With r2SCAN+U+rVV10, we obtain for V6O5F19 [P1] a m_e* of 9.50 m0.
With r2SCAN shifted to the HSE06 gap, we obtain for magnesium indium titanium oxide (MgIn2TiO6) [R3] a direct absorption edge (α = 1 μm⁻¹) of 4.40 eV, a calculated absorption onset relative to the band gap of 0.06 eV, a direct absorption edge (α = 10 μm⁻¹) of 4.77 eV, a direct absorption coefficient at 589 nm of 0.00 per μm and a theoretical maximum power conversion efficiency of a 0.5 μm thick solar cell from direct absorption of 0.0 %.
Calculations on the Mn-Rh-Cu-In compound MnRh4CuIn2 [P4/mmm] with DFT (r2SCAN) yield a largest sphere-integrated spin magnetisation of 4.00 μ_B.
With DFT (r2SCAN), we obtain for the La-Mn-Co compound LaMnCo2 [R-3m] a La 5d PDOS at E_F (states/eV/La atom) of 1.33, a La 4f PDOS at E_F (states/eV/La atom) of 0.10, a Mn 3d PDOS at E_F (states/eV/Mn atom) of 0.93 and a Co 3d PDOS at E_F (states/eV/Co atom) of 0.85.
Calculations on strontium copper bismuth antimonide (Sr2Cu4BiSb3) [P-4m2] with DFT (r2SCAN) yield a position of the reflectivity dip of 670 nm and a reflectance at the dip minimum of 30 %.
With r2SCAN+U, we obtain for barium manganese niobium oxide (Ba3MnNb2O9) [P-3m1] a shear modulus of elasticity of 77.4 GPa, a Young's modulus E of 197 GPa, a transverse contraction ratio of 0.27, a mass density of 6.27 g/cm3, a bulk modulus −V(∂P/∂V) of 143 GPa and a universal anisotropy index A^U of 0.09. Experiment gives Ba3MnNb2O9 (P-3m1) a density of 6.337 g/cm³ (perovskite, theoretical density from lattice constants).
With r2SCAN+rVV10, we obtain for lithium protactinium tin sulfide (LiPaSnS4) [Imma] an electron effective mass m_e* along the b direction of 3.4 m0 and a m_e* along a of 8.5 m0.
With DFT (r2SCAN), we obtain for ZrNiRhCu [Pmmm] a single-crystal elastic constant C11 of 274 GPa, a single-crystal elastic constant C12 of 154 GPa, a single-crystal elastic constant C13 of 147 GPa, a single-crystal elastic constant C22 of 276 GPa, a single-crystal elastic constant C23 of 136 GPa and a single-crystal elastic constant C33 of 252 GPa.